Computed values

r2SCAN+U+rVV10 gives AlV(OH)6 (P1) a ρ_calc of 3.05 g/cm3 and an energy above the convex hull of competing phases of 31 meV per atom. DFT (r2SCAN) gives rhombohedral Lu6O7S2 (No. 148) a ρ_calc of 9.33 g/cm3 and a cohesive energy Ec of 6.96 eV atom⁻¹. r2SCAN+U predicts that triclinic V2FeNiLiO8 (No. 2) has a ρ_calc of 4.21 g/cm3 and an energy above the convex hull of competing phases of 26 meV per atom. DFT (r2SCAN) predicts that orthorhombic CoWB2 (No. 62) has a ρ_calc of 12.11 g/cm3, an energy above the convex hull of competing phases of 88 meV per atom, a cohesive energy Ec of 6.54 eV atom⁻¹ and a density of states at the Fermi level of 0.47 per eV per atom. r2SCAN+U predicts that trigonal MnCl2 (manganese(II) chloride) (No. 164) has a ρ_calc of 3.08 g/cm3 and an energy above the convex hull of competing phases of 19 meV per atom. As measured, MnCl2 (R-3m) has a density of 2.98 g/cm³ (given as specific gravity). DFT (PBE) gives tetragonal CsAlF4 (cesium tetrafluoroaluminate) (No. 141) a ρ_calc of 2.72 g/cm3, an energy above the convex hull of competing phases of 29 meV per atom and a cohesive energy Ec of 4.78 eV atom⁻¹. DFT (r2SCAN) predicts that tetragonal PbNi2Ba5 (No. 140) has a ρ_calc of 5.60 g/cm3 and a cohesive energy Ec of 2.97 eV atom⁻¹. r2SCAN+rVV10 gives hexagonal MoU3Sb5 (No. 193) a ρ_calc of 10.43 g/cm3, a cohesive energy Ec of 4.69 eV atom⁻¹ and a density of states at the Fermi level of 0.57 per eV per atom. DFT (r2SCAN) gives hexagonal Co6Mn6BP5 (No. 189) a ρ_calc of 7.13 g/cm3, an energy above the convex hull of competing phases of 52 meV per atom, a cohesive energy Ec of 4.48 eV atom⁻¹ and a density of states at the Fermi level of 0.48 per eV per atom. DFT (PBE) gives orthorhombic K2Se3 (potassium triselenide) (No. 36) a ρ_calc of 3.28 g/cm3, an energy above the convex hull of competing phases of -19 meV per atom and a cohesive energy Ec of 2.73 eV atom⁻¹. Experimentally, it has a density of 3.31 g/cm³ (directly measured, not X-ray density). r2SCAN+rVV10 predicts that Cs2(OH)2·H2O (Imm2) has a ρ_calc of 3.76 g/cm3, an energy above the convex hull of competing phases of 31 meV per atom and a cohesive energy Ec of 3.52 eV atom⁻¹. r2SCAN+U predicts that tetragonal PdMnRb2Cl6 (No. 123) has a ρ_calc of 3.58 g/cm3 and an energy above the convex hull of competing phases of 14 meV per atom. DFT (r2SCAN) predicts that hexagonal Co3GdB2 (No. 191) has a ρ_calc of 9.09 g/cm3, a cohesive energy Ec of 5.46 eV atom⁻¹ and a density of states at the Fermi level of 0.27 per eV per atom. DFT (r2SCAN) gives CaMgPt2 (Fm-3m) a ρ_calc of 10.38 g/cm3, a cohesive energy Ec of 4.58 eV atom⁻¹ and a density of states at the Fermi level of 0.345 per eV per atom. r2SCAN+U gives BaMnI4 (I41/amd) a ρ_calc of 3.96 g/cm3 and an energy above the convex hull of competing phases of 45 meV per atom. DFT (PBE) gives rhombohedral Mg2B3H13 (No. 155) a ρ_calc of 0.55 g/cm3, an energy above the convex hull of competing phases of 9 meV per atom and a cohesive energy Ec of 3.06 eV atom⁻¹.